Task: estimate the rev-vdW-DF2 result for the transition state for diffusion of H into the TiN(100) surface (the most weakly bound atom of an adsorbed layer of 9.8 H atoms/nm² (7 per cell), with the others left on the surface, between its most stable site up to 2.15 Å deep and that 2.15 to 4.3 Å deep).
Answer: Δz of H from the topmost clean-surface atoms (positive outward) -3.50 Å, shortest H–N distance 1.37 Å, shortest H–Ti distance 1.78 Å, minimum separation between this H and the remaining H adatoms 4.70 Å and Bader charge on H -0.10 e